{"formula": "NiFeTe2", "sg": "P-4m2", "xc": "HSE06 hybrid DFT", "calculated band gap [eV]": 0.67}
{"formula": "tetragonal Na₂CaThF₈", "sg": "I4̄m2, No. 119", "xc": "HSE06 hybrid DFT", "calculated band gap [eV]": 9.15}
{"formula": "MnTeO4", "sg": "P21/c", "xc": "r2SCAN+U", "calculated band gap [eV]": 0.72}
{"formula": "monoclinic Na₂FeCl₂F₄", "sg": "C2/m, No. 12", "xc": "HSE06 hybrid DFT", "calculated band gap [eV]": 2.41}
{"formula": "rhombohedral RbNi(SeO₄)₂", "sg": "R3̄, No. 148", "xc": "r2SCAN+U", "calculated band gap [eV]": 0.81}
{"formula": "cubic Cu₆PaO₈Cl", "sg": "Fm3̄m, No. 225", "xc": "HSE06 hybrid DFT", "calculated band gap [eV]": 3.10}
{"formula": "monoclinic C₁₀H₁₂O₃", "sg": "P2₁, No. 4", "xc": "r2SCAN+rVV10", "calculated band gap [eV]": 4.10}
{"formula": "orthorhombic Sc₁₁Ir₄Ga₉", "sg": "Cmmm, No. 65", "xc": "r2SCAN meta-GGA", "calculated band gap [eV]": 0.00}
{"formula": "orthorhombic W₂O₅", "sg": "Cmmm, No. 65", "xc": "HSE06 hybrid DFT", "calculated band gap [eV]": 0.00}
{"formula": "HfTe", "sg": "Pnma", "xc": "HSE06 hybrid DFT", "calculated band gap [eV]": 0.00}
{"formula": "orthorhombic Ba₂MgBi₃", "sg": "Pnma, No. 62", "xc": "r2SCAN+rVV10", "calculated band gap [eV]": 0.00}
{"formula": "orthorhombic C₂HN₃PbS", "sg": "Pbca, No. 61", "xc": "HSE06 hybrid DFT", "calculated band gap [eV]": 3.09}
{"formula": "orthorhombic Ba₂PtO₃", "sg": "Immm, No. 71", "xc": "GW (G0W0@r2SCAN)", "calculated band gap [eV]": 1.88}
{"formula": "monoclinic Sr₂I₃Cl", "sg": "C2/m, No. 12", "xc": "HSE06 hybrid DFT", "calculated band gap [eV]": 4.73}
{"formula": "rhombohedral Sc₃TiTa₃N₈", "sg": "R3̄m, No. 166", "xc": "HSE06 hybrid DFT", "calculated band gap [eV]": 0.00}
{"formula": "trigonal BaHfV₂O₈", "sg": "P3̄m1, No. 164", "xc": "HSE06 hybrid DFT", "calculated band gap [eV]": 4.69}